Computed values

| Compound | Case | Theory | Remark | Result |
|---|---|---|---|---|
| elementary step BI$_3$* + * → BI$_2$* + I* on Cu(111) | - | r2SCAN+rVV10//rev-vdW-DF2 | not checked against measurements | reaction energy at infinite separation of the adsorbed species -0.48 eV |
| amorphous Al$_2$O$_3$ surface with an OH density of 7.2 nm⁻² | reaction [C2H3O2]* + MoO2Br2 → Br* + [C2H3O2]MoO2Br* at a full inhibitor layer of acetic acid (bound by AcOH + OH* → C2H3O2* + H2O; 5.4 per nm²), 1.11 nm² cell | r2SCAN+rVV10 | not checked against measurements; a chelated product may be lower; includes a rearrangement of the surface; one patch of a glass that a learned potential made; other bonds change too; the reference layer relaxed to a lower form; the slab has a lower form | reaction energy before product desorption, relative to the separated reactants 0.19 eV |
| Sc(CH$_3$)I$_2$* dissociation into ScI$_2$* and CH$_3$* on the Al/Sc-terminated Al$_3$Sc(111) surface | - | r2SCAN+rVV10//rev-vdW-DF2 | this method puts whole depositions too far uphill | reaction energy at infinite separation of the adsorbed species 0.16 eV |
| Si(100)-(2×1), with one H on each dimer atom | etch step F2(g) → F (on a further Si and a further Si) + F (on the site's own Si), with the surface's Si-Si parted (the first reaction of F2 near the Si-Si dimer bond of (*Ge)2(*SiH)SiH; Ge in place of two of the site's Si neighbours), 1.18 nm² cell | RPBE//r2SCAN+rVV10 | not checked against measurements | ΔE$_{rxn}$ (separated reactants → product) -5.21 eV |
| Si$_3$N$_4$ glass | reaction Si-N + NH3 → Si-NH2 + H-N of one molecule with one Si-N bond, lowest found in a search over such bonds | PBE0-D3(BJ) on r2SCAN+rVV10 geometries | the same calculation in r2SCAN+rVV10 missed its lab check on reaction energies; a learned potential made the glass; the attacked bond doesn't fully break | overall reaction energy from the free gas molecule and guest-free glass to the product (negative if downhill) -0.48 eV |
| loss of one H atom from adsorbed CH$_2$NH$_2$ to the surface, forming CH$_2$NH* and H*, on Si-terminated Mo$_3$Si(110) | - | RPBE//rev-vdW-DF2 | not checked against measurements | reaction energy at infinite separation of the adsorbed species 0.54 eV |
| dissociation of adsorbed Al(CH$_3$)$_2$ into adsorbed Al(CH$_3$) and CH$_3$ on the Al-terminated RuAl(100) surface | - | rev-vdW-DF2 | this method puts whole depositions too far uphill | reaction energy at infinite separation of the adsorbed species 0.34 eV |
| the reaction CH2CCH2* → CH2CCH* + H* on Mo/N-terminated β-Mo2N(001) | - | optB88-vdW//rev-vdW-DF2 | not checked against measurements | reaction energy at infinite separation of the adsorbed species 0.05 eV |
| dissociation of adsorbed SiCl$_2$ into adsorbed SiCl and Cl on Si/Ti-terminated C54 TiSi$_2$(131) (a < b < c setting) | - | r2SCAN+rVV10//rev-vdW-DF2 | not checked against measurements | reaction energy at infinite separation of the adsorbed species -0.21 eV |
| elementary step SiHF$_3$* + * → SiF$_3$* + H* on Mo(111) | - | r2SCAN+rVV10//rev-vdW-DF2 | not checked against measurements | reaction energy at infinite separation of the adsorbed species -2.23 eV |
| the reaction CH3C* → CH2C* + H* on Si-terminated IrSi(011) (axes b < a < c) | - | rev-vdW-DF2 | not checked against measurements | reaction energy at infinite separation of the adsorbed species -0.02 eV |
| the reaction CH3C(CH2)N* → CH3C(CH)N* + H* on Ni(111) | - | optB88-vdW//rev-vdW-DF2 | not checked against measurements | reaction energy at infinite separation of the adsorbed species 0.07 eV |